Q: What does vdW-DF2 give for BaBe2ZnB2O6F2 (space group P-3) (at 4 GPa)?
A: The computed smallest direct gap is 5.784 eV.

Task: estimate the HSE06+D3 result for silicon tetrabromide (SiBr₄) (space group I4̄3m) (under 0.5 GPa pressure).
Answer: computed smallest direct gap 5.419 eV and harmonic mean of the directional hole effective masses 1.522 mₑ